First-principles data

| compound | method | elastic constant C11 [GPa] | elastic constant C12 [GPa] | elastic constant C44 [GPa] | lab value |
|---|---|---|---|---|---|
| body-centered cubic vanadium | PET-OMAD-S (machine-learned potential) | 214.1 | 136.2 | -5.28 | C11 228 GPa (cubic, single crystal, 293 K), C12 119 GPa (single crystal, 300 K), C44 43.76 GPa (single crystal, 300 K, adiabatic) |